Compound, Symmetry, System, Method, BEEF-vdW ensemble spread of the O* binding energy [eV]
SnZrY(001) surface, No. 129, slab: large, the study of adsorption in BEEF-vdW (on RPBE's structures), 0.34
BeTaB(101̄2) surface, No. 194, slab: large, the study of adsorption in BEEF-vdW (on RPBE's structures), 0.30
WC-type ZrTe(213̄1) surface, -, -, the study of adsorption in BEEF-vdW (on RPBE's structures), 0.41
Ga₂FeMn(112) surface, No. 139, slab: large, the study of adsorption in BEEF-vdW (on RPBE's structures), 0.30
VZrN(001) surface, No. 129, slab: large, the study of adsorption in BEEF-vdW (on RPBE's structures), 0.37